DFT results

beta-Ga₂O₃ (C2/m) containing 3.2×10²¹ tantalum atoms per cubic centimeter in place of 8.33% of its gallium atoms, neutral dopant in a periodic supercell, site coordinated by 6 O, undoped r2SCAN lattice parameters, without SOC by r2SCAN meta-GGA (remark: not checked against measurements; dopant states pin the Fermi level, so the carrier count is an estimate) -> magnetic moment per dopant atom 1.24 μ_B, local magnetic moment of Ta 0.89 μ_B, moment carried by the atoms neighbouring tantalum 0.01 μ_B
ZnO (P63mc) at a doping level of 2.6×10²¹ cm⁻³ (6.25% substitution of Zn by Nb), neutral dopants in a periodic supercell, undoped r2SCAN lattice parameters, without SOC by HSE06 on r²SCAN geometries (remark: not checked against measurements) -> magnetic moment per dopant atom 2.3 μ_B, local magnetic moment of Nb 1.52 μ_B, moment carried by the atoms neighbouring niobium 0.10 μ_B
InGaZnO₄ (space group R3m) doped with 1.4×10²¹ cm⁻³ W on 11.1% of the In sites, non-SOC calculation, crystal with distinct Ga and Zn layers, ordered array of charge-neutral dopants, local symmetry Cs, undoped lattice constants from r2SCAN by HSE06 on r²SCAN geometries (remark: not checked against measurements; dopant states pin the Fermi level, so the carrier count is an estimate) -> magnetic moment per dopant atom 3 μ_B, local magnetic moment of W 2.24 μ_B, moment carried by the atoms neighbouring tungsten -0.02 μ_B
InGaZnO₄ (space group R3m) doped with 1.4×10²¹ cm⁻³ Ti on 11.1% of the In sites, layered Ga/Zn ordering, periodically repeated neutral impurities, r2SCAN lattice of the pure host crystal, spin-orbit coupling not included by LAK on r²SCAN geometries (remark: not checked against measurements; its carriers are neither clearly free nor bound) -> magnetic moment per dopant atom 0.75 μ_B, local magnetic moment of Ti 0.65 μ_B, moment carried by the atoms neighbouring titanium -0.03 μ_B
2H-MoSe₂ (P63/mmc) doped on the Mo site to Re/(Re + Mo) = 12.5% (2.0×10²¹ cm⁻³), non-SOC calculation, bulk layered phase, ordered array of charge-neutral dopants, undoped lattice constants from r2SCAN+rVV10 by TASK on r²SCAN+rVV10 geometries (remark: not checked against measurements) -> magnetic moment per dopant atom 0.72 μ_B, local magnetic moment of Re 0.34 μ_B, moment carried by the atoms neighbouring rhenium -0.02 μ_B
4H-SiC:Te (P63mc, [Te] = 3.0×10²¹ cm⁻³, 6.25% of Si sites), periodic array of neutral dopants, site beside 4 C (quasi-cubic), at the undoped r2SCAN lattice, site symmetry m by r2SCAN meta-GGA (remark: not checked against measurements; the moment in the relaxation may come from a coarse k-mesh) -> magnetic moment per dopant atom 0.10 μ_B
beta-Ga₂O₃ (C2/m) containing 1.6×10²¹ titanium atoms per cubic centimeter in place of 4.17% of its gallium atoms, neutral dopant in a periodic supercell, site coordinated by 6 O, undoped r2SCAN lattice parameters, Cs site symmetry, without SOC by r2SCAN meta-GGA (remark: not checked against measurements; dopant states pin the Fermi level, so the carrier count is an estimate) -> magnetic moment per dopant atom 0.89 μ_B, local magnetic moment of Ti 0.79 μ_B, moment carried by the atoms neighbouring titanium -0.03 μ_B
SnO2 (P42/mnm) with W on 6.25% of the Sn sites (1.7×10²¹ cm⁻³), periodic array of neutral dopants, at the undoped r2SCAN lattice, no spin-orbit coupling by HSE06 on r²SCAN geometries (remark: not checked against measurements; dopant states pin the Fermi level, so the carrier count is an estimate) -> magnetic moment per dopant atom 2 μ_B, local magnetic moment of W 1.51 μ_B, moment carried by the atoms neighbouring tungsten -0.02 μ_B
2H-MoSe2 (P63/mmc) with P on 1.56% of the Se sites (5.0×10²⁰ cm⁻³), bulk layered crystal, periodic array of neutral dopants, at the undoped r2SCAN+rVV10 lattice, no spin-orbit coupling by LAK on r²SCAN+rVV10 geometries (remark: not checked against measurements) -> magnetic moment per dopant atom 0.11 μ_B, local magnetic moment of P 0.01 μ_B, moment carried by the atoms neighbouring phosphorus 0.04 μ_B
GaN (P63mc) at a doping level of 2.7×10²¹ cm⁻³ (6.25% substitution of N by Ge), neutral dopants in a periodic supercell, undoped r2SCAN lattice parameters, without SOC by TASK on r²SCAN geometries (remark: not checked against measurements) -> magnetic moment per dopant atom 0.55 μ_B, local magnetic moment of Ge 0.17 μ_B, moment carried by the atoms neighbouring germanium 0.09 μ_B
Bi-doped SnO₂ (P42/mnm, 4.17% of Sn sites substituted, 1.1×10²¹ cm⁻³), neutral dopants in a periodic supercell, undoped r2SCAN lattice parameters, without SOC by LAK on r²SCAN geometries (remark: not checked against measurements; its carriers are neither clearly free nor bound) -> magnetic moment per dopant atom 0.99 μ_B, local magnetic moment of Bi 0.29 μ_B, moment carried by the atoms neighbouring bismuth 0.61 μ_B
2H-MoSe2 (P63/mmc) with Br on 6.25% of the Se sites (2.0×10²¹ cm⁻³), bulk layered crystal, periodic array of neutral dopants, at the undoped r2SCAN+rVV10 lattice, no spin-orbit coupling by r²SCAN on r²SCAN+rVV10 geometries (remark: not checked against measurements) -> magnetic moment per dopant atom 0.74 μ_B, local magnetic moment of Br 0.03 μ_B, moment carried by the atoms neighbouring bromine 0.77 μ_B
β-Ga2O3 (C2/m) with Ta on 4.17% of the Ga sites (1.6×10²¹ cm⁻³), periodic array of neutral dopants, site beside 6 O, at the undoped r2SCAN lattice, no spin-orbit coupling by LAK on r²SCAN geometries (remark: not checked against measurements) -> magnetic moment per dopant atom 1.02 μ_B, local magnetic moment of Ta 0.73 μ_B, moment carried by the atoms neighbouring tantalum 0.01 μ_B
monoclinic β-Ga₂O₃ (C2/m) with 2.5% of the Ga atoms replaced by Mo (9.5×10²⁰ cm⁻³), neutral dopant in a periodic supercell, site coordinated by 6 O, undoped r2SCAN lattice parameters, without SOC by r2SCAN meta-GGA (remark: not checked against measurements) -> magnetic moment per dopant atom 3 μ_B, local magnetic moment of Mo 2.51 μ_B, moment carried by the atoms neighbouring molybdenum 0.12 μ_B
InP (F-43m) at a substitutional C doping level of 6.1×10²⁰ cm⁻³ (In-site dopant fraction x = 3.12%), periodic array of neutral dopants, at the undoped r2SCAN+rVV10 lattice, site symmetry 3m, no spin-orbit coupling by LAK on r²SCAN geometries (remark: not checked against measurements; another form is close in energy, and other methods may prefer it) -> magnetic moment per dopant atom 1 μ_B, local magnetic moment of C 0.35 μ_B, moment carried by the atoms neighbouring carbon 0.00 μ_B
InGaZnO₄ (space group R3m) doped with 1.4×10²¹ cm⁻³ Nb on 11.1% of the Ga sites, non-SOC calculation, crystal with distinct Ga and Zn layers, ordered array of charge-neutral dopants, local symmetry Cs, undoped lattice constants from r2SCAN by r2SCAN meta-GGA (remark: not checked against measurements; another form is close in energy, and other methods may prefer it) -> magnetic moment per dopant atom 1.01 μ_B, local magnetic moment of Nb 0.76 μ_B, moment carried by the atoms neighbouring niobium 0.05 μ_B
3C-SiC (F-43m) at a substitutional In doping level of 7.6×10²⁰/cm³ (1.56% of C sites), neutral dopants in a periodic supercell, undoped r2SCAN lattice parameters, without SOC by TASK on r²SCAN geometries (remark: not checked against measurements) -> magnetic moment per dopant atom 1 μ_B, local magnetic moment of In 0.28 μ_B, moment carried by the atoms neighbouring indium 0.19 μ_B
InGaZnO₄ (space group R3m) doped with 3.1×10²¹ cm⁻³ Ce on 25% of the In sites, layered Ga/Zn ordering, periodically repeated neutral impurities, r2SCAN lattice of the pure host crystal, spin-orbit coupling not included by HSE06 on r²SCAN geometries (remark: not checked against measurements) -> magnetic moment per dopant atom 1 μ_B, local magnetic moment of Ce 0.93 μ_B, moment carried by the atoms neighbouring cerium -0.02 μ_B
2H-MoSe2 (P63/mmc) with Ta on 12.5% of the Mo sites (2.0×10²¹ cm⁻³), bulk layered crystal, periodic array of neutral dopants, at the undoped r2SCAN+rVV10 lattice, no spin-orbit coupling by TASK on r²SCAN+rVV10 geometries (remark: not checked against measurements) -> magnetic moment per dopant atom 0.33 μ_B, local magnetic moment of Ta 0.04 μ_B, moment carried by the atoms neighbouring tantalum -0.01 μ_B
InGaZnO₄ (space group R3m) doped with 3.1×10²¹ cm⁻³ Nb on 25% of the Ga sites, non-SOC calculation, crystal with distinct Ga and Zn layers, ordered array of charge-neutral dopants, local symmetry Cs, undoped lattice constants from r2SCAN by HSE06 on r²SCAN geometries (remark: not checked against measurements; another form is close in energy, and other methods may prefer it) -> magnetic moment per dopant atom 1.26 μ_B, local magnetic moment of Nb 0.85 μ_B, moment carried by the atoms neighbouring niobium 0.04 μ_B
InGaZnO₄ (space group R3m) doped with 1.4×10²¹ cm⁻³ Nb on 11.1% of the Zn sites, layered Ga/Zn ordering, periodically repeated neutral impurities, r2SCAN lattice of the pure host crystal, spin-orbit coupling not included by TASK on r²SCAN geometries (remark: not checked against measurements) -> magnetic moment per dopant atom 2.01 μ_B, local magnetic moment of Nb 1.57 μ_B, moment carried by the atoms neighbouring niobium -0.04 μ_B
F-43m 3C-SiC with B impurities filling 3.7% of the C sites (N_B = 1.8×10²¹ cm⁻³), neutral dopants in a periodic supercell, undoped r2SCAN lattice parameters, without SOC by HSE06 on r²SCAN geometries (remark: not checked against measurements; its carriers are neither clearly free nor bound) -> magnetic moment per dopant atom 1 μ_B, local magnetic moment of B 0.19 μ_B, moment carried by the atoms neighbouring boron 0.12 μ_B
Cl-doped 2H-WS₂ (P63/mmc) with 1% of S sites substituted (3.7×10²⁰ cm⁻³), non-SOC calculation, bulk layered phase, ordered array of charge-neutral dopants, undoped lattice constants from r2SCAN+rVV10 by LAK on r²SCAN+rVV10 geometries (remark: not checked against measurements; its carriers are neither clearly free nor bound) -> magnetic moment per dopant atom 0.80 μ_B, local magnetic moment of Cl 0.03 μ_B, moment carried by the atoms neighbouring chlorine 0.54 μ_B
diamond-structure Si (Fd-3m) in which N replaces 0.781% of the atoms (N_N = 3.9×10²⁰ cm⁻³), ordered neutral dopants, r2SCAN lattice parameters of the pristine host, site symmetry 3m, spin-orbit coupling neglected by LAK on r²SCAN geometries (remark: not checked against measurements; another form is close in energy, and other methods may prefer it) -> magnetic moment per dopant atom 1 μ_B, local magnetic moment of N 0.06 μ_B, moment carried by the atoms neighbouring nitrogen 0.25 μ_B